1. bare RuAl (110) substrate, surface Ru atom (bonded to H, 6 Al and 4 Ru; 0.1 Å above the adsorbate-free surface's top heavy atom) beside intact adsorbed SiMe4, at a coverage of 1.00/nm²: PBEsol ΔSCF on r2SCAN+rVV10 geometries (remark: its lab check passed, but had no case like this) core-level Ru 3d5/2 binding-energy shift (relative to the substrate's own line) -0.05 eV
2. reaction MoO2Cl2(g) + 5 SiH2I2(g) → MoSi2(s) + SiCl2(g) + 2 SiO(g) + 5 H2(g) + 10 I(g): rev-vdW-DF2 (remark: this method missed its lab check, putting depositions too far uphill) electronic reaction energy 19.05 eV, reaction free energy with each gas at 1 bar (200 °C) 12.77 eV, reaction free energy with each gas at 1 bar (300 °C) 11.50 eV, reaction free energy with each gas at 1 bar (400 °C) 10.24 eV
3. β-Si3N4 (space group P63/m), C on Si's site next to interstitial O, charge -2, C1 symmetry, local vibrational mode: the 2nd highest of 2 found about its light atoms: r²SCAN (remark: further local modes may be missing; may lie within the host's longitudinal optical band) share of the mode's kinetic energy (on the defect's C) 0.47, share of the mode's kinetic energy (on an N 1.43 Å from the defect's C) 0.09, share of the mode's kinetic energy (on an N 1.44 Å from the defect's C) 0.07, angle of the motion from the c axis (for the defect's C) 63 degrees
4. amorphous mixed oxide of indium, gallium and zinc in the atomic proportions 4:2:3, O atom (bonded to 2 In and 1 Zn; 2.82 Å from the defect) at an O vacancy holding one H (charge +1; as H on metal; the missing O was bonded to 2 In and 2 Zn; nearest metals Zn at 1.8 Å, Zn at 1.9 Å, In at 2.0 Å, In at 2.6 Å and In at 3.7 Å): r²SCAN (remark: not checked against measurements; a learned potential made the glass; without the cell's charged background, about 0.2 eV higher per unit of positive charge; with the core hole its sign may differ) initial-state O 1s binding-energy shift (relative to its element's mean in the defect-free film) -0.25 eV, initial-state O 1s binding-energy shift (relative to the same atom without the defect) 0.19 eV
5. amorphous mixed oxide of indium, gallium and zinc in the atomic proportions 5:1:6, H atom (neighbours Zn at 1.67 Å (which has 3 O), Zn at 1.77 Å (4 O); nearest O at 2.50 and 2.71 Å) at interstitial H (charge -1; as H on metal; nearest metals Zn at 1.7 Å, Zn at 1.8 Å, In at 2.6 Å, In at 2.9 Å and Ga at 3.0 Å): r²SCAN (remark: such values missed their lab check, which had only other elements; a learned potential made the glass; usually not the lowest form at this charge) quadrupole coupling C_Q of ²H 0.047 MHz, field-gradient asymmetry η 0.61
6. 2L WS2 (3R, AbA/BcB), εxx = εyy = +4%, atomic planes listed from the bottom, A/B/C for anions and a/b/c for cations: rev-vdW-DF2 with spin-orbit coupling (remark: not checked against measurements) valence band maximum relative to the vacuum above (at Γ) -5.378 eV, share of the valence band maximum on layer 1 from the bottom 44 %, share of the valence band maximum on layer 2 from the bottom 56 %, conduction band minimum relative to the vacuum above (at K) -4.835 eV, share of the conduction band minimum on layer 1 from the bottom 99 %, share of the conduction band minimum on layer 2 from the bottom 1 %
7. solid Ga2(NEt2)2(tBu)2Cl2, molecular crystal, space group P-1, 1 formula unit per primitive cell: rev-vdW-DF2 (remark: this method missed its lab check on differences between like compounds; melting and decomposition are ignored; this method overstates metal-organics' vapor pressures, on average over tenfold; a very soft mode may overstate the entropy and pressure; this functional's sublimation energies depend on the pseudopotentials) log10 of the vapor pressure in Pa (25 °C) -6.3, log10 of the vapor pressure in Pa (150 °C) 0.6, log10 of the vapor pressure in Pa (200 °C) 2.4, log10 of the vapor pressure in Pa (250 °C) 3.8, sublimation temperature at a vapor pressure of 1 Torr 465 K
8. bare (0001) face of ruthenium, reaction Ta(NMe2)5 → C10H29N5Ta* + H* (by C-H scission; Ta(NMe2)5 = pentakis(dimethylamido)tantalum), surface cell area 1.01 nm², p = 10 Pa: transition-state theory on rev-vdW-DF2//r2SCAN+rVV10 (remark: this method missed its lab check on sticking probabilities; with estimated vibrations) log10 of the net rate per site in s⁻¹, ignoring competing reactions (150 °C) 4.1, log10 of the net rate per site in s⁻¹, ignoring competing reactions (250 °C) 4.1, log10 of the net rate per site in s⁻¹, ignoring competing reactions (350 °C) 4.0, log10 of the net rate per site in s⁻¹, ignoring competing reactions (450 °C) 4.0